Calculated properties

## Ag2AuPt (P-6m2)
SOGGA results
density of states within about 0.2 eV of the Fermi energy: 0.319 states/eV per atom
average v_F: 9.741 10⁵ m/s
Drude plasma energy ħω_p averaged over directions: 7.229 eV
in-plane Drude plasma frequency: 7.720 eV
directionally averaged resistivity–mean free path product: 9.326 10⁻¹⁶ Ω m²
product of resistivity and electron mean free path in the ab plane: 7.966 10⁻¹⁶ Ω m²

## Pt3V (Pm-3m), ε_[001] = -1.5%, uniaxial
WC results
density of states within about 0.2 eV of the Fermi energy: 1.097 states/eV per atom
spin polarization around the Fermi energy: 73.71 %
largest atomic spin magnetic moment: 1.416 μB
experimental value: unstrained Pt3V (phase not stated): ordered moment = 1 μB (for V, 1.7 K, atomically ordered)

## Ir2TaZr5 (P-4m2), in the Ti5TaIr2 lattice
DFT (LDA) results
density of states within about 0.2 eV of the Fermi energy: 0.842 states/eV per atom

## Hf2MnRh (P4/mmm)
DFT-HSE06 results
density of states within about 0.2 eV of the Fermi energy: 0.216 states/eV per atom
average v_F: 4.732 10⁵ m/s

## PdNb2 (P4/nmm), in the V2Pd lattice
vdW-DF-cx results
density of states within about 0.2 eV of the Fermi energy: 0.708 states/eV per atom

## CuIr2Ta (I4/mmm), (001) biaxial strain, ε = -0.8%
OFR2 results
density of states within about 0.2 eV of the Fermi energy: 0.538 states/eV per atom
average v_F: 5.375 10⁵ m/s
energy relative to the unstrained structure: 1.464 meV atom⁻¹
mean in-plane stress (negative in compression): -1.951 GPa

## VHf2Se4Te2 (P3m1), in the Hf2SnSe4Te2 lattice
DFT-HSE06 results
density of states within about 0.2 eV of the Fermi energy: 0.218 states/eV per atom
spin polarization around the Fermi energy: 52.75 %
largest atomic spin magnetic moment: 1.952 μB

## ZrGe2 (Fddd)
DFT (LDA) results
density of states within about 0.2 eV of the Fermi energy: 0.313 states/eV per atom

## L12 Pt3Sn (Pm-3m), +1% biaxial strain in the (111) plane, other dimensions held
rMS-RPBEl results
density of states within about 0.2 eV of the Fermi energy: 0.317 states/eV per atom
average v_F: 3.122 10⁵ m/s
energy relative to the unstrained structure: 4.772 meV atom⁻¹
mean in-plane stress (negative in compression): 4.825 GPa

## PtTaZr (P4/nmm)
DFT-HSE06 results
density of states within about 0.2 eV of the Fermi energy: 0.381 states/eV per atom
isotropic shear modulus μ (Hill approximation): 61.61 GPa
Hill-averaged Young's modulus: 165.1 GPa
c11: 273.7 GPa
c12: 108.5 GPa
c13: 136.6 GPa

## NbCo4Al (F-43m)
WC results
density of states within about 0.2 eV of the Fermi energy: 1.219 states/eV per atom

## MnCuAl2 (P4/mmm)
DFT-PBEsol results
density of states within about 0.2 eV of the Fermi energy: 0.477 states/eV per atom
average v_F: 4.423 10⁵ m/s
spin polarization around the Fermi energy: -0.13 %
largest atomic spin magnetic moment: 2.150 μB

## ZnSe (Fm-3m), +3% biaxial strain in the (001) plane
TPSS results
density of states within about 0.2 eV of the Fermi energy: 0.329 states/eV per atom
average v_F: 4.253 10⁵ m/s
energy relative to the unstrained structure: 6.865 meV atom⁻¹
mean in-plane stress (negative in compression): 3.644 GPa

## Ga4La (I4/mmm)
vdW-DF results
density of states within about 0.2 eV of the Fermi energy: 0.432 states/eV per atom

## CuLa3Ge3 (Imm2), (001) biaxial strain, ε = -1%
TASK results
density of states within about 0.2 eV of the Fermi energy: 0.692 states/eV per atom

## SrAg2Ga (R-3m), +1.6% uniaxial strain along [1-100]
r²SCAN+D3(BJ)-ATM results
density of states within about 0.2 eV of the Fermi energy: 0.469 states/eV per atom
average v_F: 7.008 10⁵ m/s
energy relative to the unstrained structure: 1.395 meV atom⁻¹
uniaxial normal stress (compression negative): 1.221 GPa

## Mo5V3 (P4/mmm), (001) biaxial strain, ε = -1%
DFT-r2SCAN results
density of states within about 0.2 eV of the Fermi energy: 0.538 states/eV per atom
energy relative to the unstrained structure: 4.227 meV atom⁻¹
mean in-plane stress (negative in compression): -4.902 GPa

## Ag3Au (I4/mmm), (001) biaxial strain, ε = -1%
DFT-PBEsol results
density of states within about 0.2 eV of the Fermi energy: 0.259 states/eV per atom
average v_F: 12.92 10⁵ m/s
energy relative to the unstrained structure: 1.276 meV atom⁻¹
mean in-plane stress (negative in compression): -1.269 GPa

## ScPt2Ga (P4/mmm)
DFT-r2SCAN results
density of states within about 0.2 eV of the Fermi energy: 0.324 states/eV per atom
average v_F: 7.276 10⁵ m/s
Drude plasma energy ħω_p averaged over directions: 5.576 eV
in-plane Drude plasma frequency: 6.758 eV
Drude plasma energy ħω_p along the c axis: 1.393 eV
directionally averaged resistivity–mean free path product: 12.72 10⁻¹⁶ Ω m²

## RhTa5 (P4/mmm)
DFT-HSE06 results
density of states within about 0.2 eV of the Fermi energy: 0.624 states/eV per atom
isotropic shear modulus μ (Hill approximation): 69.61 GPa
Hill-averaged Young's modulus: 189.2 GPa
c11: 289.4 GPa
c12: 215.5 GPa
c13: 177.1 GPa

## ZnPt2Ni (P4/mmm), in the NiCu2Zn lattice
WC results
density of states within about 0.2 eV of the Fermi energy: 0.916 states/eV per atom
largest atomic spin magnetic moment: 0.000 μB

## BiZnCl (Cmcm)
DFT (LDA) results
density of states within about 0.2 eV of the Fermi energy: 0.024 states/eV per atom
isotropic shear modulus μ (Hill approximation): 16.48 GPa
Hill-averaged Young's modulus: 42.86 GPa
ν (Hill average): 0.300

## In5N3As2 (R3m)
DFT (LDA) results
density of states within about 0.2 eV of the Fermi energy: 0.163 states/eV per atom

## AgVTi2 (P42/mmc)
r²SCAN+SOC results
density of states within about 0.2 eV of the Fermi energy: 0.884 states/eV per atom

## GaNiLa2 (R3m)
DFT-HSE06 results
remark: doubtful: it relaxed to a cell whose proportions differ from the given one's by over 8%
density of states within about 0.2 eV of the Fermi energy: 0.942 states/eV per atom
average v_F: 2.417 10⁵ m/s

## Nb2ZrC3 (Immm)
r²SCAN+SOC results
density of states within about 0.2 eV of the Fermi energy: 0.307 states/eV per atom

## BaCaZn2Si2 (P-3m1)
DFT-r2SCAN results
density of states within about 0.2 eV of the Fermi energy: 0.194 states/eV per atom

## NiCuV (P-6m2), in the VPtNi lattice
optB86b-vdW results
density of states within about 0.2 eV of the Fermi energy: 1.016 states/eV per atom
average v_F: 2.657 10⁵ m/s

## ZrIn2Ga (I4/mmm), at 0.5 GPa
TPSS results
density of states within about 0.2 eV of the Fermi energy: 0.302 states/eV per atom
average v_F: 7.230 10⁵ m/s

## HfTeSe (C2/m), (100) biaxial strain, ε = -0.75%
rVV10 results
density of states within about 0.2 eV of the Fermi energy: 0.134 states/eV per atom
energy relative to the unstrained structure: 1.055 meV atom⁻¹
mean in-plane stress (negative in compression): -0.742 GPa

## PtAg2BaSi (I4mm)
optB86b-vdW results
density of states within about 0.2 eV of the Fermi energy: 0.540 states/eV per atom

## MoGe (P213)
r²SCAN-L results
density of states within about 0.2 eV of the Fermi energy: 0.756 states/eV per atom